Calculated properties

formula, case, method, remark, iridium 4f7/2 electron binding energy below the Fermi level after calibration against a single experimental peak [eV], Ir 4f7/2 binding energy shift relative to the substrate peak [eV], ΔBE_initial(Ir 4f7/2) vs. substrate peak [eV], final-state component of the Ir 4f7/2 CLS (referenced to the substrate line) [eV]
pristine Ir(111), "surface Ir atom (bonded to 9 Ir, and to Cl and Mo of the adsorbate; 0.1 Å above the adsorbate-free surface's top heavy atom) beside intact adsorbed MoOCl4, adsorbate coverage of 0.98 per nm²", r2SCAN ΔSCF on r2SCAN+rVV10 geometries, "its lab check passed, but had no case like this; partly dissociated, with a bond stretched by over 18%; at best metastable, as a reacted form is lower", 60.59, -0.22, -0.25, 0.03